[r2SCAN+rVV10] model ruthenium native oxide, disordered RuO2 on Ru(0001), OH density 3.8 per nm², reaction C3H9Si* + H2O → C3H10OSi + H* at a full inhibitor layer of (dimethylamino)trimethylsilane (bound by SiMe3(NMe2) + H* → SiC3H9* + C2H7N; 2.5 per nm²), 1.57 nm² supercell (remark: one patch of a glass that a learned potential made): Si-O distance at the transition state (a bond that the reaction forms) = 1.94 Å, H-O distance at the transition state (a bond that the reaction forms) = 1.09 Å, O-H distance at the transition state (a bond that the reaction breaks) = 1.36 Å, Si-O distance at the transition state (a bond that the reaction breaks) = 1.87 Å, lower bound on the transition state's imaginary frequency = 492 cm-1